First-principles data

crystal  symmetry  method  remark  energy of formation [eV/atom]
ordered Cd2SnSe0.5Te2.5  P3m1, #156  DFT-HSE06  doubtful: it includes the strain energy of another functional's geometry  -0.38
Ba4NiAgO8  Cmmm  DFT-PBEsol  -  -1.85
Cu2SnS2Te  Imm2, #44  DFT-r2SCAN  -  -0.32
Ir2B3  P6_3/mmc, #194  MS-B86bl  -  -0.09